Computed values

Within DFT-PBEsol, Cu2SnS3 (No. 44) (pressure: 12 GPa) is found to have a calculated electronic band gap of 0.0 eV.